Simulation summary

Compound & Symmetry & Case & Theory & Remark & Transverse orbital magnetoresistance Δρ/ρ (averaged over three axes, with field times mean free path at 100 T nm) [%] & Transverse orbital magnetoresistance Δρ/ρ (averaged over three axes, with field times mean free path at 1000 T nm) [%] & Longitudinal orbital magnetoresistance Δρ/ρ (averaged over three axes, with field times mean free path at 100 T nm) [%] & Longitudinal orbital magnetoresistance Δρ/ρ (averaged over three axes, with field times mean free path at 1000 T nm) [%] \\
\hline
LiLaBi$_2$ & #129 & r2SCAN structure & r²SCAN + Boltzmann transport with a constant mean free path & not checked against measurements; without dispersion, so weakly bound layers or chains may lie too far apart & 3.1 & 72 & 1.8 & 25 \\
SrAu$_3$Al$_2$ & #62 & r2SCAN structure, axes b < c < a & r²SCAN + Boltzmann transport with a constant mean free path & not checked against measurements & 5.8 & 100 & 3.0 & 45 \\
MgAu$_2$Ga & #194 & r2SCAN structure & HSE06 + Boltzmann transport with a constant mean free path & not checked against measurements & 1.8 & 42 & 0.70 & 13 \\
C15 HfMo$_2$ & - & r2SCAN structure & r²SCAN + spin-orbit coupling + Boltzmann transport with a constant mean free path & not checked against measurements & 0.49 & 23 & 0.086 & 3.4 \\
HfRuSi & #189 & r2SCAN structure & LAK + Boltzmann transport with a constant mean free path & not checked against measurements & 1.8 & 58 & 0.73 & 13 \\
ZrBi & #63 & r2SCAN structure, axes a < b < c & PBEsol + Boltzmann transport with a constant mean free path & not checked against measurements & 1.4 & 35 & 0.48 & 9.0 \\
ZrOsSi & #62 & r2SCAN structure, axes b < a < c & LAK + Boltzmann transport with a constant mean free path & not checked against measurements; its Fermi surface is small, so slight doping could change this greatly; it has a gap, or nearly one, in some functional, so may be no metal & 2.9 & 120 & 0.41 & 5.2 \\
RuSb & #62 & r2SCAN structure, axes b < a < c & r²SCAN + Boltzmann transport with a constant mean free path & not checked against measurements & 1.3 & 32 & 0.58 & 15 \\
ScPdSi & #62 & r2SCAN structure, axes b < a < c & LAK + Boltzmann transport with a constant mean free path & not checked against measurements & 1.7 & 48 & 0.89 & 22 \\
BaCuSb & #194 & r2SCAN structure & LAK + Boltzmann transport with a constant mean free path & not checked against measurements; without dispersion, so weakly bound layers or chains may lie too far apart; its Fermi surface is small, so slight doping could change this greatly; it has a gap, or nearly one, in some functional, so may be no metal & 4.4 & 280 & 0.13 & 1.7 \\
Ca$_3$Ni$_7$B$_2$ & #166 & r2SCAN structure & r²SCAN + Boltzmann transport with a constant mean free path & not checked against measurements & 3.9 & 120 & 2.1 & 37 \\
Ag$_3$Sb & #59 & r2SCAN structure, axes a < c < b & PBEsol + Boltzmann transport with a constant mean free path & not checked against measurements & 3.5 & 84 & 1.7 & 33 \\
half-Heusler MgNiSb & - & r2SCAN structure & r²SCAN + Boltzmann transport with a constant mean free path & not checked against measurements & 0.62 & 19 & 0.67 & 17 \\
Li$_3$In$_2$ & #166 & r2SCAN structure & LAK + Boltzmann transport with a constant mean free path & not checked against measurements & 0.82 & 21 & 0.39 & 16 \\
lutetium dodecaboride (LuB$_{12}$) & #225 & r2SCAN structure & r²SCAN + Boltzmann transport with a constant mean free path & not checked against measurements & 0.32 & 14 & 0.15 & 5.3 \\
Heusler Au$_2$ZrIn & - & r2SCAN structure & HSE06 + Boltzmann transport with a constant mean free path & not checked against measurements & 0.31 & 8.6 & 0.34 & 8.5 \\